DFT results

rev-vdW-DF2 run on monoclinic AuCl3 (P2_1/c) finished: theoretical smallest direct gap = 1.120 eV
GW (G0W0@PBE) run on triclinic C4H6Cl10Ge4 (P-1), lattice fixed to that of C4H6Cl10Si4 finished: theoretical smallest direct gap = 6.516 eV
Hartree-Fock run on AgSnGaF6 (P3) finished: theoretical smallest direct gap = 12.29 eV
HSE run on rhombohedral Rb2KAg3Sb2 (R-3m), -1% (10-10) biaxial strain finished: theoretical smallest direct gap = 1.856 eV